Simulation summary

| formula | symmetry | system | method | remark | result | experiment |
|---|---|---|---|---|---|---|
| Ti-Nb-Pt compound Ti4Nb3Pt2 | P-3m1, no. 164 | neutral hydrogen interstitial, vs. pure elements, 36 atoms/cell | vdW-DF3-opt2 | doubtful: it includes the strain energy of another functional's geometry | formation energy -0.29 eV | - |
| cubic InP | F-43m, no. 216 | iron-for-indium substitution, sublattice concentration 1/16 | TM | - | computed widest gap near the Fermi level 0.284 eV; computed gap between filled and empty levels 0.284 eV | undoped InP (cubic (-43m), F-43m): band gap 1.35 eV |
| Fe-Co-Ni compound FeCoNi3 | I4mm, no. 107 | (110) slab, 5.2 Å slab | LDA | - | work function 4.76 eV | - |
| BeCN2 | - | (100)-oriented film, with a thickness of about 9 Å, orientation given in the ordered crystal's own axes | LDA | - | ionization energy 6.34 eV | - |
| La3ScPd12 | P4/mmm | neutral Pd vacancy (site 3 of 5), 32-atom cell | PBEsol | - | density of states within about 0.4 eV of the Fermi level 0.403 states/eV per atom | - |
| Ba-Pt-Al compound BaPt2Al2 | P4/nmm, no. 129 | (100) slab, 11.1 Å slab | HSE03+SOC | - | density of states within about 0.2 eV of the Fermi level 0.457 states/eV per atom | - |
| Mg2Cd2Se3Te | R3m | (11-20) surface, 8.7 Å film | HSE06 | - | computed band gap 2.54 eV | - |
| Sn4SbAs2 | I-42m, no. 121 | - | PBEsol | - | density of states within about 0.2 eV of the Fermi level 0.367 states/eV per atom; shear modulus (Hill average) 5.65 GPa; Young's modulus (Hill average) 16.19 GPa; elastic constant C11 63.56 GPa; elastic constant C12 41.66 GPa; elastic constant C13 28.40 GPa | - |
| Cs2AsF5 | I4mm, no. 107 | (100) slab, 6.6 Å slab | PBEsol | - | ionization energy 6.25 eV | - |
| ordered CdS0.25Se0.5Te0.25 | Amm2, no. 38 | - | Stillinger-Weber (force field) | - | volume 28.4 Å³/atom | - |
| Cu3SbSe4 | I-42m, no. 121 | mercury-for-copper substitution (site 2 of 2), sublattice concentration 1/12 | optB88-vdW | - | density of states within about 0.4 eV of the Fermi level 0.385 states/eV per atom | - |
| Cr2MnZnF8 | C2/m | neutral Li interstitial, 24-atom cell | r²SCAN+rVV10 | not the ground state | net spin moment of the cell 25 μB; largest spin moment on one atom 4.376 μB | - |
| Sn2Ge3C | Cm, no. 8 | - | r²SCAN+rVV10 | - | density of states within about 0.4 eV of the Fermi level 0.137 states/eV per atom | - |
| Sr-Au-Cu compound Sr3Au4Cu2 | C2/m, no. 12 | - | r2SCAN | - | formation energy -0.60 eV/atom | - |
| V-Pt compound V8Pt | I4/mmm, no. 139 | (101) slab, 11.4 Å slab | optB88-vdW | - | density of states within about 0.2 eV of the Fermi level 1.116 states/eV per atom | - |
| ZnPbSe2 (zinc lead selenide) | P4/mmm, no. 123 | - | rSCAN | - | density of states within about 0.4 eV of the Fermi level 0.202 states/eV per atom | - |
| YNbO4 (yttrium niobium oxide) | P2/c, no. 13 | (010) slab, 10.8 Å slab | BEEF-vdW | - | ionization energy 7.34 eV | - |
| rock salt ThC | - | (001) slab, 10.6 Å slab | r2SCAN | - | work function 2.88 eV | - |
| Nb5Se4 (niobium selenide) | I4/m, no. 87 | cobalt-for-niobium substitution (12-fold site), sublattice concentration 1/15 | MACE-MPA-0 (machine-learned potential) | - | substitution energy 1.29 eV | - |
| Ti-W compound Ti4W | P2_1/m, no. 11 | (010) slab, 6.9 Å slab | HISS | - | computed band gap 0.00 eV | - |
| Cu2AgNi3O6 | C2/m | - | PBEsol+DMFT | - | computed band gap 0.00 eV | - |
| Mg3PdGa2Al3 | P-62m | - | PET-OMat-S (machine-learned potential) | - | formation energy -0.30 eV/atom | - |
| Mg-Au-In compound Mg12AuIn3 | P4/mmm, no. 123 | cadmium-for-indium substitution (site 1 of 2), sublattice concentration 1/6 | r²SCAN+SOC | doubtful | density of states within about 0.4 eV of the Fermi level 0.404 states/eV per atom | - |
| Cr4Ru8BeSn3 | Pm-3m | - | PBEsol | not the ground state | transverse speed of sound in a polycrystal 3.142 km/s; elastic Debye temperature 436.1 K | - |
| Y2AuCuSi2 (yttrium gold copper silicide) | P-6m2, no. 187 | zinc-for-copper substitution, sublattice concentration 1/4 | r2SCAN | - | lattice constant a 4.167 Å; lattice constant c 7.950 Å; mean distance from the doped site to its 3 nearest neighbours 2.444 Å; change in volume per atom 0.768 % | - |
| α-As2Te3 | C2/m, no. 12 | boron-for-tellurium substitution (site 3 of 3), sublattice concentration 1/18 | HSE06+D3(BJ) | - | computed widest gap near the Fermi level 0.325 eV; computed gap between filled and empty levels 0.000 eV | undoped As2Te3 (monoclinic, C2/m): band gap 1.0 eV (0 K) |
| In4Se3S | - | sheet | GAM | doubtful | ionization energy 6.02 eV | - |
| ordered GaSe0.375S0.625 | P1, no. 1 | neutral missing sulfur atom (site 2 of 5), vs. pure elements, 32 atoms/cell | r²SCAN+D3(BJ) | - | formation energy 3.62 eV | - |
| CdSbO3 | R3, no. 146 | neutral fluorine interstitial, cell size N_atoms = 30 | r²SCAN+rVV10 | doubtful | net spin moment of the cell 0.122 μB; largest spin moment on one atom 0.023 μB | - |
| Ag-Cu-Al compound Ag3CuAl2 | - | (110)-oriented film, approximately 9 Å thick, indexed in the ordered unit cell, with Pt on the outermost Ag sites | HISS | doubtful | work function 4.60 eV | - |
| roterbärite (CuPdBiSe3) | - | (010) slab, 11.9 Å slab | HISS | - | computed band gap 1.02 eV | - |
| Cs2IrOCl5 | Cmcm | (001) surface, 17.3 Å film | LDA | - | largest spin moment on one atom 0.944 μB | - |